Computed values

[DFT-r2SCAN] hexagonal Ti6CoS2 in P-62m: formation enthalpy = -0.87 eV per atom
[DFT-r2SCAN] Sr2IrPtSi2 in P-4m2: calculated density = 6.962 g/cm^3, mean NN distance = 2.685 Å, average nearest-neighbor distance around Ir (CN = 4) = 2.427 Å, average nearest-neighbor distance around Pt (CN = 4) = 2.427 Å
[evGW0@PBEsol] KBiSSe in Cm: calculated E_gap = 2.01 eV
[DFT-HSE06] monoclinic Ba2Bi2S5 in C2/m: calculated smallest valence-to-conduction band gap at the same k-point = 2.107 eV
[DFT-HSE06] NbCu2, film with its surfaces parallel to the (110) planes, approximately 10 Å thick, {100} in cubic notation, with cobalt replacing the outermost copper: WF = 4.34 eV
[DFT (LDA)] hexagonal LiNbTe2 in P63/mmc, vanadium substitutional on Nb, 1 in every 8 substituted (remark: doubtful: it includes the strain energy of another functional's geometry): energy of substitution = 0.78 eV
[r2SCAN+D3(BJ)] trigonal Ag2TeI6 in P-31m: formation enthalpy = -0.44 eV per atom
[rVV10] CdSn2O2Br2 in C2/m: me* = 0.43 m_0